Computed values

5-atom manganese cluster on the (111) surface of iridium, lowest heaped or upright form by r2SCAN+rVV10 → shortest Mn-Mn distance in the cluster 2.54 Å, nearest-neighbor distance to a surface Ir atom 2.50 Å, q_B(cluster) 2.36 e, net Hirshfeld spin moment of the cluster 5.0 μ_B, E_adh (vs. isolated cluster at its as-adsorbed geometry, positive if bound) 12.97 eV
a 5-atom Mn cluster on a free monolayer of MoS2, with one top S in 16 missing, lowest flat-lying form by r2SCAN+rVV10 (remark: the flat form isn't level) → shortest Mn-Mn distance in the cluster 2.49 Å, nearest-neighbor distance to a surface S atom 2.35 Å, q_B(cluster) 2.40 e, net Hirshfeld spin moment of the cluster 4.2 μ_B, E_adh (vs. isolated cluster at its as-adsorbed geometry, positive if bound) 7.15 eV
Mn_3 on the (101) surface of α-cristobalite SiO₂ bearing 4.9 F atoms per nm², lowest heaped or upright form by r2SCAN+rVV10 → shortest Mn-Mn distance in the cluster 2.54 Å, nearest-neighbor distance to a surface F atom 2.02 Å, q_B(cluster) 1.24 e, net Hirshfeld spin moment of the cluster 4.7 μ_B, E_adh (vs. isolated cluster at its as-adsorbed geometry, positive if bound) 1.21 eV
Mn4 cluster adsorbed on clean InP(110), lowest heaped or upright form by r2SCAN+rVV10 (remark: an atom lies within the surface; its magnetic state differs between methods) → shortest Mn-Mn distance in the cluster 2.79 Å, nearest-neighbor distance to a surface P atom 2.38 Å, q_B(cluster) 3.28 e, net Hirshfeld spin moment of the cluster 8.6 μ_B, E_adh (vs. isolated cluster at its as-adsorbed geometry, positive if bound) 9.62 eV